First-principles data

DFT-r2SCAN gives V2Ru in P-3m1 a mean density of states in a window of roughly ±0.2 eV centred on EF of 0.522 states/eV per atom, a polycrystalline shear modulus in the Voigt-Reuss-Hill approximation of 115.6 GPa, a Young's modulus (Voigt–Reuss–Hill average) of 301.0 GPa, an elastic modulus C11 of 398.5 GPa, an elastic modulus C12 of 171.1 GPa and an elastic modulus C13 of 191.5 GPa.

MACE-MPA-0 (machine-learned potential) gives LaAu2Li2 in I4/mmm an elastic modulus C44 of 16.59 GPa, a Poisson's ratio from the Hill-averaged bulk and shear moduli of 0.338, a longitudinal acoustic velocity (polycrystalline average) of 2.839 km/s, a speed of sound (shear waves, polycrystal) of 1.405 km/s and an elastic Debye temperature θD of 168.9 K.